| Compound | Symmetry | Method | Resistivity of a square wire of width 8 nm at 300 K [μΩ cm] |
|---|---|---|---|
| LaRh3B2 | P6/mmm | DFT-PBEsol | 16.7 |